Calculated properties

1. otherwise H-terminated Si(001)-2×1, band of the symmetric Si-H stretch of SiH3 bonded to Ge (one mode per cell) at the reacting site after the step SiH3Cl(g) → SiH3* + Cl* (at the two atoms of one dimer (bare Ge and bare Ge)), 2.4 nm² cell: PBEsol (remark: not checked against measurements; the product may have lower forms; rough, from few k-points) IIR per cell (in-plane, x + y) 55 km/mol
2. dried amorphous SiO2, with strained, exposed Si and 1.4 free OH per nm², band of the antisymmetric C-H stretch of CH3 bonded to Si (6 modes per cell) at the reacting site after the step O-H* + SiMe3(NMe2) → O-SiMe3* + HNMe2, 1.5 nm² cell: rev-vdW-DF2 (remark: not checked against measurements; one small patch, and a learned potential made the glass; the product may have lower forms) IR band intensity per simulation cell (electric field along the surface normal) 7.7 km/mol
3. β-Si3N4(0001) (NH2: 6.0 nm⁻², NH: 6.0 nm⁻²), band of the scissor of NH2 bonded to Si (2 modes per cell) at the reacting site after the step N-H* + Si(nPr)Cl3 → N-Si(nPr)Cl2* + HCl, 1.5 nm² cell: PBEsol (remark: not checked against measurements; the product may have lower forms; rough, from few k-points) IIR per cell (in-plane, x + y) 8.3 km/mol